| formula | space group | system | theory | remark | defect formation energy [eV] |
|---|---|---|---|---|---|
| ZrNi4Cu | F-43m | neutral Ni vacancy, 24-atom cell, from the pure elements | HSE06 hybrid DFT | doubtful: it includes the strain energy of another functional's geometry | 1.54 |